Calculated properties

crystal & system & method & remark & result \\
\hline
a-SiO$_2$ with an OH site density of 4.1 sites/nm² & reaction [C2H3O2]* + CoCp(CO)2 → [C2H3O2]Co(C5H5)(CO)* + CO (CoCp(CO)2 = dicarbonyl(cyclopentadienyl)cobalt) at a full inhibitor layer of acetic acid (bound by AcOH + OH* → C2H3O2* + H2O; 3.4 per nm²), surface cell area 1.45 nm² & ωB97M-V//r2SCAN+rVV10 & not checked against measurements; an unconfirmed saddle; its electronic state is in doubt; one patch of a glass that a learned potential made; the slab has a lower form & energy of the transition state with respect to the separated reactants 0.98 eV; activation barrier from the adsorbed state 1.70 eV \\
bare TiN(100) surface & reaction C2H3O2* + H2 → AcOH + H* at a full inhibitor layer of acetic acid (bound by AcOH → C2H3O2* + ½ H2; 5.6 per nm²), 1.78 nm² slab cell, gas phase at 10 Pa & transition-state theory on optB88-vdW//r2SCAN+rVV10 & r2SCAN+rVV10 missed its lab check on layers' densities and losses; a lower path may exist; the saddle may be that of another motion; the top comes before the co-reactant splits & Arrhenius E$_a$ of the reaction from the adsorbed state at 250 °C 1.25 eV; log10(k/s⁻¹) from the adsorbed state at 250 °C -0.1; log10 of the reactive sticking coefficient at 250 °C -26.2 \\
OH-terminated wz-CoO(0001), 5.7 bridge-bonded OH per nm², a model for cobalt's native oxide & reaction C6H11O* + H* → C6H12O at a full inhibitor layer of 3-hexyne (bound by hexyne + H* → C6H11*; 2.8 per nm²), surface cell area 1.40 nm² & transition-state theory on r2SCAN+rVV10 & this method missed its lab check on layers' densities and losses; the saddle may be that of another motion & forward activation energy from the Arrhenius equation at 250 °C 1.77 eV; log10 A$_{fwd}$ (pre-exponential in s⁻¹, T = 250 °C) 13.6; common logarithm of the forward-reaction rate coefficient in s⁻¹ at 250 °C -3.4; log10 k$_r$ (reverse reaction, k$_r$ in s⁻¹) at 250 °C 10.9 \\
bare Ru(0001) & reaction Ru(EtCp)2 → C14H17Ru* + H* (by C-H scission; Ru(EtCp)2 = bis(ethylcyclopentadienyl)ruthenium) at a full inhibitor layer of phenol (bound by phenol → C6H5O* + ½ H2; 2.5 per nm²), 1.57 nm² cell, gas at 10 Pa & transition-state theory on r2SCAN+rVV10 & not checked against measurements; the inhibitors move aside, over an unknown barrier; with estimated vibrations & Arrhenius E$_a$ of the reaction from the adsorbed state at 250 °C 2.37 eV; log10(ν / s⁻¹) of the reaction out of the adsorbed state at 250 °C 12.8; log10(k/s⁻¹) from the adsorbed state at 250 °C -10.0; log10 k$_r$ (reverse reaction, k$_r$ in s⁻¹) at 250 °C 5.5; log10 of the reactive sticking coefficient at 250 °C -20.1 \\
bare (111) face of copper & reaction Ru(tmm)(CO)3 → Ru(tmm)(CO)2* + CO* (Ru(tmm)(CO)3 = tricarbonyl(trimethylenemethane)ruthenium) at a full inhibitor layer of butanoic acid (bound by nPrCOOH → C4H7O2* + ½ H2; 6.1 per nm²), less one molecule per cell,, 1.48 nm² slab cell, gas phase at 10 Pa & transition-state theory on r2SCAN+rVV10 & not checked against measurements; an unconfirmed saddle; the inhibitors move aside, over an unknown barrier; with estimated vibrations & log10(ν / s⁻¹) of the reaction out of the adsorbed state at 250 °C 12.6; log10(k/s⁻¹) from the adsorbed state at 250 °C -3.9 \\
amorphous Ta$_2$O$_5$ with adsorbed O-MoO$_2$(acac)* (OH density 4.7 per nm²) from the reaction of MoO$_2$(acac)2 with O-H* that releases acetylacetone & reaction MoO2(acac)* + H2 → MoHO2* + Hacac, 1.27 nm² slab cell, gas phase at 10 Pa & transition-state theory on ωB97M-V//r2SCAN+rVV10 & not checked against measurements; one patch of a glass that a learned potential made; the precursor's own reaction is doubtful; the reference surface relaxed to a lower form; the slab has a lower form & Arrhenius E$_a$ of the reaction from the adsorbed state at 250 °C 1.53 eV; log10(k/s⁻¹) from the adsorbed state at 250 °C -3.6; log10 k$_r$ (reverse reaction, k$_r$ in s⁻¹) at 250 °C -0.2; Arrhenius activation energy for desorption of the gaseous product at 250 °C 1.58 eV; log10 of the desorption rate constant of the gaseous product in s⁻¹ at 250 °C 4.0; log10 of the reactive sticking coefficient at 250 °C -16.4 \\
a-TiO$_2$ with an OH site density of 4.1 sites/nm² & reaction Ru(cymene)(chd) → Ru(cymene)* + chd (Ru(cymene)(chd) = (1,3-cyclohexadiene)(p-cymene)ruthenium), 1.46 nm² slab cell, gas phase at 10 Pa & transition-state theory on rev-vdW-DF2//r2SCAN+rVV10 & not checked against measurements; one patch of a glass that a learned potential made & Arrhenius activation energy for desorption of the gaseous product at 250 °C 0.61 eV; log10 of the desorption rate constant of the gaseous product in s⁻¹ at 250 °C 10.8 \\
amorphous WO3 with 4.1 OH per nm² (a model of tungsten's native oxide), carrying the product of O-H* + Ru(cymene)(chd) → O-Ru(chd)(cymene·H)* & H2 adsorbed, 1.46 nm² cell & transition-state theory on r2SCAN+rVV10 & not checked against measurements; one patch of a glass that a learned potential made & log10 of the prefactor of molecular desorption in s⁻¹ at 250 °C 12.0; log10 of the rate coefficient for molecular desorption in s⁻¹ at 150 °C 12.4; log10 of the rate coefficient for molecular desorption in s⁻¹ at 250 °C 12.4; log10 of the rate coefficient for molecular desorption in s⁻¹ at 350 °C 12.3; log10 of the rate coefficient for molecular desorption in s⁻¹ at 450 °C 12.2 \\
amorphous HfO$_2$ with a surface F density of 6.7 nm⁻² & tricarbonyl(trimethylenemethane)ruthenium adsorbed on a full inhibitor layer of butanethiol (bound by BuSH + F* → C4H9S* + HF; 4.2 per nm²), surface cell area 1.19 nm² & transition-state theory on HSE06-D3(BJ)//r2SCAN+rVV10 & not checked against measurements; one patch of a glass that a learned potential made; the slab has a lower form; with estimated vibrations & E$_a$(molecular desorption, 250 °C) in the Arrhenius rate law 0.57 eV; log10 of the rate coefficient for molecular desorption in s⁻¹ at 150 °C 10.7; log10 of the rate coefficient for molecular desorption in s⁻¹ at 250 °C 12.0; log10 of the rate coefficient for molecular desorption in s⁻¹ at 350 °C 12.9 \\
Ge(100)-(2×1), with one H on each dimer atom & reaction Ge-H* + Ru(tmm)(CO)3 → Ge-Ru(CO)3(tmm·H)* (Ru(tmm)(CO)3 = tricarbonyl(trimethylenemethane)ruthenium), 1.28 nm² cell & HSE06-D3(BJ)//r2SCAN+rVV10 & r2SCAN+rVV10 missed its lab check on barriers & activation barrier from the adsorbed state 1.60 eV; energy of the transition state with respect to the separated reactants 1.06 eV \\
bare (110) face of molybdenum & H2 adsorbed on a full inhibitor layer of trimethylamine (bound by NMe3 → C3H8N* + ½ H2; 3.3 per nm²), surface cell area 1.54 nm² & transition-state theory on optB88-vdW//r2SCAN+rVV10 & r2SCAN+rVV10 missed its lab check on layers' densities and losses & E$_a$(molecular desorption, 250 °C) in the Arrhenius rate law 0.04 eV; log10 of the rate coefficient for molecular desorption in s⁻¹ at 150 °C 12.4; log10 of the rate coefficient for molecular desorption in s⁻¹ at 250 °C 12.5; log10 of the rate coefficient for molecular desorption in s⁻¹ at 350 °C 12.6; log10 of the rate coefficient for molecular desorption in s⁻¹ at 450 °C 12.6 \\
disordered RuO$_2$ layer on Ru(0001), with 3.8 OH per nm² (a model of ruthenium's native oxide) & reaction C3H9OSi* + H2 → C3H10OSi + H* at a full inhibitor layer of (dimethylamino)trimethylsilane (bound by SiMe3(NMe2) + H* → SiC3H9* + C2H7N; 2.5 per nm²), 1.57 nm² slab cell, gas phase at 10 Pa & transition-state theory on rev-vdW-DF2//r2SCAN+rVV10 & r2SCAN+rVV10 missed its lab check on layers' densities and losses; an unconfirmed saddle; its electronic state is in doubt; one patch of a glass that a learned potential made; the loss may only thin the layer; the saddle covers only part of the step; the top comes before the co-reactant splits; with estimated vibrations & log10 of the site-normalised net rate (s⁻¹) at 150 °C, parallel reactions not considered -1.0; log10 of the site-normalised net rate (s⁻¹) at 250 °C, parallel reactions not considered -0.1; log10 of the site-normalised net rate (s⁻¹) at 350 °C, parallel reactions not considered 0.6; log10 of the site-normalised net rate (s⁻¹) at 450 °C, parallel reactions not considered 1.1 \\
Si$_{0.5}$Ge$_{0.5}$(100)-(2×1):Cl (1 Cl per dimer atom) & reaction Cl* + PH2(tBu) → PH(tBu)* + HCl (PH2(tBu) = (tert-butyl)phosphine), surface cell area 1.22 nm² & rev-vdW-DF2//r2SCAN+rVV10 & not checked against measurements; one random arrangement of the alloy; the gaseous product is hardly bound there & reaction energy from the separated reactants to the adsorbed products 0.39 eV \\
amorphous Si$_3$N$_4$ surface with 4.3 NH$_2$ nm⁻² and 4.3 NH nm⁻² & reaction [C2H3O2]* + MoCp2H2 → H* + [C2H3O2]MoH(C5H5)2 (MoCp2H2 = bis(cyclopentadienyl)dihydridomolybdenum) at a full inhibitor layer of acetic acid (bound by AcOH + NH2* → C2H3O2* + NH3; 4.3 per nm²), less one molecule per cell,, 1.16 nm² slab cell, gas phase at 10 Pa & transition-state theory on ωB97M-V//r2SCAN+rVV10 & not checked against measurements; its edge-sharing tetrahedra may be unusually reactive; one patch of a glass that a learned potential made; the slab has a lower form; with estimated vibrations & Arrhenius activation energy for desorption of the gaseous product at 250 °C 1.28 eV; log10 of the desorption rate constant of the gaseous product in s⁻¹ at 250 °C 7.3 \\
hydroxyl-covered hexagonal La$_2$O$_3$(0001) (OH coverage 10.0 nm⁻²) & MoO2Cl2 adsorbed on a full inhibitor layer of butanethiol (bound by BuSH + OH* → C4H9S* + H2O; 5.8 per nm²), less one molecule per cell,, surface cell area 1.20 nm² & transition-state theory on HSE06-D3(BJ)//r2SCAN+rVV10 & not checked against measurements; the slab has a lower form; the surface has many forms, and lower ones may exist; with estimated vibrations & log10 of the rate coefficient for molecular desorption in s⁻¹ at 250 °C 11.5; log10 of the rate coefficient for molecular desorption in s⁻¹ at 400 °C 12.6 \\
amorphous MoO3 with 4.1 OH per nm² (a model of molybdenum's native oxide) & tetrakis(dimethylamido)hafnium adsorbed on a full inhibitor layer of 3-hexyne (bound by hexyne + H* → C6H11*; 2.7 per nm²), 1.46 nm² cell & HSE06-D3(BJ)//r2SCAN+rVV10 & not checked against measurements; one patch of a glass that a learned potential made & molecular ΔE$_{ads}$ (negative for binding) -0.68 eV \\
amorphous Al2O3 with 7.2 OH per nm² & reaction O-[C8H11O2Si]* + MoO2Cl2 → O-MoOCl2(O[C8H11O2Si])* at a full inhibitor layer of trimethoxy(phenyl)silane (bound by SiPh(OMe)3 + H* → SiC8H11O2* + CH4O; 1.8 per nm²), 1.11 nm² cell, gas at 10 Pa & transition-state theory on HSE06-D3(BJ)//r2SCAN+rVV10 & not checked against measurements; a higher saddle may lie on the way; an unconfirmed saddle; one patch of a glass that a learned potential made; the product can fall back, so it assumes a further step that takes 1 s; the slab has a lower form; with estimated vibrations & log10 of the site-normalised net rate (s⁻¹) at 250 °C, parallel reactions not considered -3.8; log10 of the site-normalised net rate (s⁻¹) at 400 °C, parallel reactions not considered -6.2; log10 of the site-normalised net rate (s⁻¹) at 550 °C, parallel reactions not considered -7.7 \\
disordered RuO2 layer on Ru(0001), with 3.8 OH per nm² (a model of ruthenium's native oxide) versus amorphous SiO2 with 4.1 OH per nm² & initial uptake of (cyclopentadienyl)trimethoxohafnium with no inhibitor, precursor at 10 Pa & transition-state theory on r2SCAN+rVV10 (no better than guessing on published processes) & this method missed its lab check on sticking probabilities; first steps on ideal surfaces, not a film's selectivity; one patch of a glass that a learned potential made; the slab has a lower form; this approach missed its lab check on selectivity; uptake on oxidised Ru may be too high & decades of uptake selectivity, oxidised Ru over SiO$_2$, at 150 °C 0.0; decades of uptake selectivity, oxidised Ru over SiO$_2$, at 250 °C 0.0; decades of uptake selectivity, oxidised Ru over SiO$_2$, at 350 °C 0.6 \\
bare (110) face of tungsten & reaction C8H20NSi* → CH2* + C7H18NSi* at a full inhibitor layer of butyl(dimethylamino)dimethylsilane (bound by SiMe2(nBu)(NMe2) → SiC8H20N* + ½ H2; 2.0 per nm²), surface cell area 1.48 nm² & transition-state theory on optB88-vdW//r2SCAN+rVV10 & r2SCAN+rVV10 missed its lab check on layers' densities and losses; faster ways of decomposing weren't searched; the product can fall back, so it assumes a further step that takes 1 s; the products may lie far above their lowest places; with estimated vibrations & log10 of the site-normalised net rate (s⁻¹) at 150 °C, parallel reactions not considered 8.6; log10 of the site-normalised net rate (s⁻¹) at 250 °C, parallel reactions not considered 6.8; log10 of the site-normalised net rate (s⁻¹) at 350 °C, parallel reactions not considered 5.6; log10 of the site-normalised net rate (s⁻¹) at 450 °C, parallel reactions not considered 4.7 \\
bare cubic TaN(100), distorted & HfCl4 adsorbed on a full inhibitor layer of (dimethylamino)trimethylsilane (bound by SiMe3(NMe2) → SiC5H14N* + ½ H2; 1.9 per nm²), less one molecule per cell,, 1.54 nm² cell, gas at 10 Pa & transition-state theory on optB88-vdW//r2SCAN+rVV10 & not checked against measurements; its electronic state is in doubt; the ideal slab's distortion is peculiar to this cell; with estimated vibrations & log10(equilibrium coverage) of the molecularly adsorbed species at 250 °C, as a fraction of sites and with reactions neglected 0.0 \\
bare (111) face of platinum & reaction Ru(tmm)(CO)3 → C7H5O3Ru* + H* (by C-H scission; Ru(tmm)(CO)3 = tricarbonyl(trimethylenemethane)ruthenium) at a full inhibitor layer of pyridine (bound by pyridine → C5H4N* + ½ H2; 4.2 per nm²), less one molecule per cell,, 1.67 nm² slab cell, gas phase at 10 Pa & transition-state theory on rev-vdW-DF2//r2SCAN+rVV10 & not checked against measurements; from a constrained structure, not a true saddle; the inhibitors move aside, over an unknown barrier; the rate leaves out the wait in a deeper state, so may be far too fast; the top may be a constrained point on the way into the layer; with estimated vibrations & Arrhenius E$_a$ of the reaction from the adsorbed state at 250 °C 1.06 eV; log10(k/s⁻¹) from the adsorbed state at 250 °C 1.9; log10 k$_r$ (reverse reaction, k$_r$ in s⁻¹) at 250 °C -4.6; log10 of the reactive sticking coefficient at 250 °C -12.3 \\
Si(100)(2×1) saturated with one OH/H pair per dimer (all OH on one side of the row) & reaction Ru(dmbd)(CO)3 → Ru(dmbd)(CO)2* + CO (Ru(dmbd)(CO)3 = tricarbonyl(2,3-dimethylbutadiene)ruthenium), 1.18 nm² slab cell, gas phase at 10 Pa & transition-state theory on rev-vdW-DF2//r2SCAN+rVV10 & this method missed its lab check on sticking probabilities; with estimated vibrations & Arrhenius E$_a$ of the reaction from the adsorbed state at 250 °C 1.68 eV; log10(k/s⁻¹) from the adsorbed state at 250 °C -3.0; log10 k$_r$ (reverse reaction, k$_r$ in s⁻¹) at 250 °C 10.8; log10 of the reactive sticking coefficient at 250 °C -16.2 \\
bare (111) face of rhodium & reaction [C4H9S]* + MoO2Cl2 → Cl* + [C4H9S]MoO2Cl at a full inhibitor layer of butanethiol (bound by BuSH → C4H9S* + ½ H2; 7.0 per nm²), 0.99 nm² slab cell, gas phase at 10 Pa & transition-state theory on rev-vdW-DF2//r2SCAN+rVV10 & not checked against measurements; a lower path may exist; an inhibitor lifts off the surface, over an unknown barrier; from a constrained structure, not a true saddle; includes a rearrangement of the surface; its electronic state is in doubt; r2SCAN+rVV10's magnetism here may be an artefact; with estimated vibrations & log10(k/s⁻¹) from the adsorbed state at 400 °C -25.7 \\
a-InGaZnO$_4$ with an OH site density of 6.9 sites/nm² & tetrakis(tert-butoxo)hafnium adsorbed, surface cell area 2.33 nm² & transition-state theory on HSE06-D3(BJ)//r2SCAN+rVV10 & not checked against measurements; includes a rearrangement of the surface; one patch of a glass that a learned potential made; the adsorbed molecule has a nearly broken bond; the slab has a lower form & E$_a$(molecular desorption, 250 °C) in the Arrhenius rate law 2.55 eV; log10 of the rate coefficient for molecular desorption in s⁻¹ at 150 °C -7.8; log10 of the rate coefficient for molecular desorption in s⁻¹ at 250 °C -2.0; log10 of the rate coefficient for molecular desorption in s⁻¹ at 350 °C 2.0; log10 of the rate coefficient for molecular desorption in s⁻¹ at 450 °C 4.8 \\